First-principles data

Crystal, Functional, Remark, Nearest-neighbour distance to Ti at the preferred adsorption site [angstrom], "Height h at the preferred adsorption site, above the top atom of the clean surface [angstrom]", "Adatom local spin magnetic moment, magnitude, by Hirshfeld analysis at the energetically most favorable site [μ_B]"
single Sn adatom on the Ti(0001) surface, GGA-PBEsol, the program warned about an electronic state, 2.72, 2.18, 0.01